a-InGaZnO4 at a low density of 5.53 g/cm³, O atom (bonded to 2 In and 1 Ga; 3.79 Å from the defect) at an O vacancy holding one H (charge -1; as H on metal; the missing O was bonded to 4 In; nearest metals In at 1.9 Å, In at 2.0 Å, In at 2.5 Å, In at 2.7 Å and Ga at 3.6 Å)
functional: HSE06 on r²SCAN geometries
remark: such values missed their lab check; a learned potential made the glass; metals trap two of the electrons, and in HSE06 such forms are almost never as stable as charge +1; includes a lasting rearrangement of the glass
¹⁷O quadrupole coupling constant (C_Q): 6.94 MHz